* B4C2SeS, atomically thin sheet: PBE highest zone-centre vibration of the computed cell 984.8 cm⁻¹
* B1 cesium chloride, (001) face, 13.8 Å film: PBE ionization energy 5.79 eV; vs observed: CsCl (Pm-3m): ionisation energy 7.71 eV (photoelectric threshold)
* rhombohedral rubidium hexafluoroantimonate (RbSbF6) (R-3), (11-20) face, 7.7 Å film: r2SCAN mean distance to the nearest neighbour 2.008 Å, distance between the film's outermost nuclei 6.663 Å, shortest distance between two atoms 1.881 Å
* orthorhombic YAl3N4 (Pmmm): LDA calculated band gap 1.49 eV
* triclinic germanium dioxide (GeO2) (P1): PBEsol calculated band gap 3.62 eV; vs observed: GeO2 (amorphous): optical gap 5.63 eV
* orthorhombic Zr3CN2 (Immm), (010) face, 4.6 Å film: PBE density of states within about 0.2 eV of the Fermi level 0.476 states/eV per atom
* cubic PtBiTe (P213), point defect Cl_Te, 1 in 8: r2SCAN density of states within about 0.4 eV of the Fermi level 0.402 states/eV per atom
* triclinic Hf2ZrTiN4 (P-1), point defect S_N (next to 3 Hf, 1 Ti and 2 Zr), 1 in 16: MACE-MPA-0 (machine-learned potential) substitution energy 2.24 eV
* monoclinic InGa3Se4 (Cm): r²SCAN+D3(BJ) volume 25.8 Å³/atom
* alpha-aluminum fluoride (R-3c), neutral point defect H_i, 32-atom cell: r2SCAN net spin moment of the cell 1 μB, largest spin moment on one atom 0.398 μB
* orthorhombic Ti3MoAl8 (Amm2), neutral point defect V_Ti (site 3 of 3), 36-atom cell: PBEsol density of states within about 0.4 eV of the Fermi level 0.513 states/eV per atom
* orthorhombic Hf4NbC3N2 (Imm2), (010) face, 4.5 Å film: r2SCAN mean distance to the nearest neighbour 2.180 Å, distance between the film's outermost nuclei 2.587 Å, shortest distance between two atoms 2.128 Å
* rhombohedral ScTaC2 (R-3m), point defect B_C, 1 in 14: r2SCAN density of states within about 0.4 eV of the Fermi level 0.177 states/eV per atom
* aluminum nitride (AlN), point defect Ga_Al, under +2.4% of biaxial strain in the (0001) plane, 1 in 36: LDA (remark: doubtful: it includes the strain energy of another functional's geometry) substitution energy 1.91 eV
* trigonal SnSSe (P3m1): PBE+D3(BJ) volume 23.9 Å³/atom
* rhombohedral TiTa3C3 (R3m): PET-MAD-S 1.6 (machine-learned potential) volume 12.0 Å³/atom